Task: estimate the hybrid DFT (HSE06) result for a near-interfacial V_Si center in a SiO₂-on-Si(111) stack (3.8 Å deep on the Si side of interface 2, 4 Si bonds at the site) (remark: one site in one model; one charge is only metastable; a nearby site is lower; a lower state of another sort isn't counted; this method missed its lab check; includes rebonding).
Answer: vertical level above valence band of Si (charge -1 to -2) 1.43 eV, relaxation energy after the vertical transition (charge -1 to -2) 0.24 eV, vertical level above valence band of Si (charge -2 to -1) 0.72 eV, relaxation energy after the vertical transition (charge -2 to -1) 0.47 eV and mass-weighted displacement ΔQ between the charge states (-1/-2) 7.0 amu^½ Å